1. anatase-type zirconia: WC (remark: doubtful: it includes the strain energy of another functional's geometry) ΔE vs. fluorite phase 8.41 meV/atom
2. monoclinic hafnium oxide (P2₁/c, No. 14): MACE-MPA-0+D3(BJ) (machine-learned potential) ΔE vs. fluorite phase -55.06 meV/atom
3. SrF2 (P42/mnm): PBEsol (remark: doubtful: it includes the strain energy of another functional's geometry) ΔE vs. fluorite phase 108.6 meV/atom
4. CoSi2 (P6/mmm): MACE-MPA-0 (machine-learned potential) ΔE vs. fluorite phase 775.4 meV/atom